Simulation summary

[r2SCAN molecular dynamics] adsorbate-free buckled-dimer Si(100)-p(2×2) surface, one impact of a neutral 50 eV Ne atom, incidence along the surface normal, impact parameter 1.79 Å with respect to first-layer Si and 0.84 Å with respect to Si at 1.4 Å depth, surface temperature 0 K, depth counted downward from the top host atom (remark: one trajectory, not a mean): potential energy change at 0.6 fs = 0.03 eV, potential energy change at 3.6 fs = 0.17 eV, potential energy change at 6.6 fs = 0.71 eV, potential energy change at 9.6 fs = 2.15 eV, potential energy change at 12.6 fs = 5.03 eV, potential energy change at 15.8 fs = 10.39 eV
[r2SCAN molecular dynamics] initially bare monoclinic ZrO2(-111), then modified (O replaced by 2 Cl: 0.8 per nm²), recoil ejection of Cl from the surface, kick along the outward normal to the Cl atom, which has 2 Cl-Zr bonds to the surface and lies 0.16 Å below the highest atom, 1.33 nm² cell at 0 K, one trajectory after a recoil of 6.208 eV: potential energy change at 9.18 fs = 0.61 eV, potential energy change at 19.38 fs = 1.64 eV, potential energy change at 28.8 fs = 2.41 eV, potential energy change at 41.38 fs = 3.14 eV, potential energy change at 55.44 fs = 3.67 eV, potential energy change at 68.3 fs = 4.02 eV
[r2SCAN molecular dynamics] bare Mo(110), one impact of a neutral 5 eV F atom, incident along the normal, on a line that passes 0.87 Å from Mo at the top and 0.84 Å from Mo 2.1 Å below the top, slab at 0 K, depths below the host's highest atom, negative above it (remark: one trajectory, not a mean): potential energy change at 39.8 fs = -4.20 eV, potential energy change at 47.3 fs = -3.70 eV, potential energy change at 137.6 fs = -1.68 eV, potential energy change at 261.5 fs = -1.44 eV, potential energy change at 396.2 fs = -1.81 eV, potential energy change at 596.7 fs = -2.24 eV
[r2SCAN molecular dynamics] rearranged form of bare monoclinic HfO2(001), then modified (O replaced by 2 F: 5.7 per nm²), recoil ejection of HfF from the surface, kick along the outward normal to the group HfF as a whole, which has 3 Hf-O and 3 Hf-F bonds to the surface and whose Hf lies 1.69 Å below the highest atom, 1.06 nm² cell at 0 K, one trajectory after a recoil of 12.41 eV (remark: may be off, as the trajectory didn't conserve energy well): potential energy change at 15.74 fs = 1.09 eV, potential energy change at 32.63 fs = 2.22 eV, potential energy change at 49.09 fs = 3.63 eV, potential energy change at 69.67 fs = 5.34 eV, potential energy change at 99.67 fs = 6.47 eV, potential energy change at 138.33 fs = 8.12 eV
[r2SCAN molecular dynamics] substrate-free graphene, one impact of a neutral 5 eV F atom, incident along the normal, aimed at a point 0.1 Å from the highest C atom, on a line that passes 0.10 Å from C at the top and 1.36 Å from C at the top, slab at 0 K, depths below the host's highest atom, negative above it (remark: the total energy wasn't well conserved; one trajectory, not a mean): potential energy change at 94.6 fs = 2.58 eV
[r2SCAN molecular dynamics] rearranged form of amorphous Si3N4 with F and NH, one impact of a neutral 25 eV He atom, incident along the normal, aimed at a point 0.1 Å from the highest Si atom, on a line that passes 0.69 Å from F 0.6 Å above the top and 0.10 Å from Si 0.8 Å below the top, slab at 0 K, depths below the host's highest atom, negative above it (remark: one trajectory, not a mean; a learned potential made the glass): potential energy change at 96.2 fs = 7.14 eV, potential energy change at 217 fs = 7.11 eV
[r2SCAN molecular dynamics] (110)-oriented copper with 1.4 × 10¹⁴ nitrogen atoms/cm² added to its bare surface, recoil ejection of N from the surface, outermost N atom with 5 N-Cu bonds to the surface, 4.789 eV recoil along the outward surface normal, 0.72 nm² cell, 0 K, single trajectory: potential energy change at 6.83 fs = 0.84 eV, potential energy change at 14.98 fs = 2.53 eV, potential energy change at 26.64 fs = 3.71 eV, potential energy change at 40.11 fs = 4.13 eV, potential energy change at 62.56 fs = 4.35 eV
[r2SCAN molecular dynamics] clean MgO(100) after replacing O with 2 Cl at 5.7 nm⁻², recoil ejection of Mg from the surface, 11.52 eV primary knock-on atom Mg, 1.42 Å deeper than the outermost atom, 6 Mg–Cl bonds to the slab, directed along the normal toward vacuum, 1.41 nm² cell, 0 K, one simulation: potential energy change at 44.86 fs = 6.88 eV, potential energy change at 55.12 fs = 7.70 eV, potential energy change at 64.77 fs = 8.24 eV, potential energy change at 77.98 fs = 8.75 eV, potential energy change at 93.4 fs = 9.18 eV, potential energy change at 107.96 fs = 9.40 eV
[r2SCAN molecular dynamics] α-cristobalite SiO2(101) with 4.9 single silanols per nm², then modified (OH replaced by Cl: 1.2 per nm²), recoil ejection of Si from the surface, 30.48 eV primary knock-on atom Si, 2.77 Å deeper than the outermost atom, 4 Si–O bonds to the slab, directed along the normal toward vacuum, 1.63 nm² cell, 0 K, one simulation: potential energy change at 3.81 fs = 3.85 eV, potential energy change at 7.98 fs = 6.73 eV, potential energy change at 11.64 fs = 8.57 eV, potential energy change at 16.37 fs = 12.17 eV, potential energy change at 21.75 fs = 15.03 eV, potential energy change at 27.96 fs = 18.17 eV
[r2SCAN molecular dynamics] single WSe2 sheet, one impact of a neutral 25 eV H atom, θ = 0°, impact point 0.1 Å from the topmost W, trajectory 1.84 Å and 1.87 Å from two uppermost Se atoms, T = 0 K, depth measured downward from the host's top atom, negative above it (remark: one trajectory, not a mean): potential energy change at 51.7 fs = 0.31 eV
[r2SCAN molecular dynamics] clean AlN(10-10), recoil ejection of Al from the surface, θ = 25° from the outward normal, φ random over open azimuths, Al with 3 Al-N surface bonds sitting 0.21 Å beneath the highest atom, E_R = 15.51 eV, 0.93 nm² cell, T = 0 K, one trajectory: potential energy change at 6.11 fs = 1.98 eV, potential energy change at 11.86 fs = 4.35 eV, potential energy change at 18.24 fs = 6.29 eV, potential energy change at 25.38 fs = 7.63 eV, potential energy change at 34.5 fs = 8.73 eV, potential energy change at 43.03 fs = 9.72 eV
[r2SCAN molecular dynamics] single MoS2 sheet, one impact of a neutral 25 eV Ne atom, θ = 0°, impact point 0.1 Å from the topmost Mo, trajectory 1.77 Å and 1.80 Å from two uppermost S atoms, T = 0 K, depth measured downward from the host's top atom, negative above it (remark: one trajectory, not a mean): potential energy change at 0.8 fs = 0.00 eV, potential energy change at 5 fs = 0.23 eV, potential energy change at 9.3 fs = 1.66 eV, potential energy change at 13.8 fs = 6.21 eV, potential energy change at 19.2 fs = 13.32 eV, potential energy change at 24.5 fs = 18.93 eV
[r2SCAN molecular dynamics] Cl-terminated Si0.5Ge0.5(100)-(2×1) (one Cl per dimer atom), one impact of a neutral 25 eV Xe atom, incidence normal to the surface, impact site 0.1 Å from the uppermost Si atom, passing 0.64 Å from Cl sitting 1.9 Å above the top and 0.10 Å from Si sitting at the top, target at 0 K, depths relative to the host's topmost atom, positive down (remark: one trajectory, not a mean): potential energy change at 654.9 fs = 10.37 eV
[r2SCAN molecular dynamics] bare (100) face of W, one impact of a neutral 8 eV He atom, target at 0 K, bombarded at normal incidence, line of incidence 1.29 and 1.64 Å from two W atoms in the top surface plane, depth zero at the highest host atom, negative on the vacuum side (remark: one trajectory, not a mean): potential energy change at 26.4 fs = 3.95 eV, potential energy change at 31 fs = 2.92 eV, potential energy change at 35.5 fs = 3.91 eV, potential energy change at 39.9 fs = 1.16 eV, potential energy change at 43.6 fs = 0.43 eV, potential energy change at 50.6 fs = 0.26 eV
[r2SCAN molecular dynamics] Ru(0001), with a quarter layer of O in hcp hollows (2×2), recoil ejection of O from the surface, kick 50° from the outward normal at a random open azimuth to the O atom, which has 3 O-Ru bonds to the surface and is outermost, 1.01 nm² cell at 0 K, one trajectory after a recoil of 13.49 eV: potential energy change at 6.48 fs = 1.48 eV, potential energy change at 14.29 fs = 3.56 eV, potential energy change at 25.42 fs = 4.83 eV, potential energy change at 41.81 fs = 5.61 eV, potential energy change at 60.58 fs = 5.83 eV
[r2SCAN molecular dynamics] Cl/GaAs(110) at a coverage of 1.5 atoms/nm² on the initially bare surface, recoil ejection of Cl from the surface, PKA: outermost Cl with 1 Cl–Ga bond to the surface, E_PKA = 4.538 eV, direction: outward normal, cell: 1.35 nm², temperature: 0 K, one trajectory: potential energy change at 10.45 fs = 0.63 eV, potential energy change at 22.91 fs = 1.59 eV, potential energy change at 37.57 fs = 2.37 eV, potential energy change at 55.09 fs = 2.97 eV, potential energy change at 72.19 fs = 3.31 eV, potential energy change at 99.52 fs = 3.60 eV
[r2SCAN molecular dynamics] surface obtained by adding 3.1 HF units per nm² to clean Ge(100) with p(2×2) dimer buckling, recoil ejection of F from the surface, PKA: outermost F with 1 F–Ge bond to the surface, E_PKA = 5.242 eV, direction: outward normal, cell: 1.28 nm², temperature: 0 K, one trajectory: potential energy change at 7.74 fs = 1.31 eV, potential energy change at 16.64 fs = 2.64 eV, potential energy change at 27.14 fs = 3.45 eV, potential energy change at 40.64 fs = 3.94 eV, potential energy change at 57.14 fs = 4.24 eV
[r2SCAN molecular dynamics] rearranged form of amorphous Al2O3 with F, then modified (O replaced by 2 F: 1.8 per nm²), recoil ejection of AlF from the surface, 13.15 eV recoil of AlF as a whole along the outward surface normal, with 1 Al-O and 3 Al-F bonds to the surface and Al 1.46 Å below the highest atom, 1.11 nm² cell, 0 K, single trajectory (remark: a learned potential made the glass): potential energy change at 100.76 fs = 9.76 eV, potential energy change at 121.87 fs = 9.74 eV
[r2SCAN molecular dynamics] bare TiN(100), one impact of a neutral 5 eV H atom, incident along the normal, aimed at a point 0.1 Å from the highest Ti atom, on a line that passes 0.10 Å from Ti 0.2 Å below the top and 0.10 Å from N 2.2 Å below the top, slab at 0 K, depths below the host's highest atom, negative above it (remark: one trajectory, not a mean; leaves out the loss to the electrons, which may be larger): potential energy change at 11 fs = -1.11 eV, potential energy change at 52.2 fs = 0.14 eV
[r2SCAN molecular dynamics] chlorinated rutile TiO2(110), with 2.6 terminal Cl and 2.6 bridging Cl per nm², recoil ejection of Cl from the surface, PKA: outermost Cl with 1 Cl–Ti bond to the surface, E_PKA = 4.646 eV, direction: outward normal, cell: 1.15 nm², temperature: 0 K, one trajectory: potential energy change at 10.49 fs = 0.92 eV, potential energy change at 23.58 fs = 2.14 eV, potential energy change at 40.05 fs = 3.04 eV, potential energy change at 58.05 fs = 3.57 eV, potential energy change at 82.05 fs = 3.92 eV
[r2SCAN molecular dynamics] initially bare amorphous InGaZnO4, then modified (added HCl: 12.0 per nm²), recoil ejection of Ga(OH2) from the surface, kick along the outward normal to the group Ga(OH2) as a whole, which has 4 Ga-O bonds to the surface and whose Ga lies 6.90 Å below the highest atom, 1.16 nm² cell at 0 K, one trajectory after a recoil of 20.41 eV (remark: may be off, as the trajectory didn't conserve energy well; a learned potential made the glass): potential energy change at 8 fs = 1.96 eV, potential energy change at 16.69 fs = 4.73 eV, potential energy change at 25.59 fs = 5.91 eV, potential energy change at 36.77 fs = 7.08 eV, potential energy change at 50.63 fs = 7.63 eV, potential energy change at 63.56 fs = 9.13 eV
[r2SCAN molecular dynamics] bare tetragonal W2N(001), of the β-Mo2N type, recoil ejection of N from the surface, outermost N atom with 5 N-W bonds to the surface, 8.519 eV recoil along the outward surface normal, 1.46 nm² cell, 0 K, single trajectory: potential energy change at 5.07 fs = 0.96 eV, potential energy change at 10.66 fs = 2.92 eV, potential energy change at 16.23 fs = 4.91 eV, potential energy change at 25.42 fs = 6.85 eV, potential energy change at 39.46 fs = 7.71 eV, potential energy change at 59.11 fs = 7.93 eV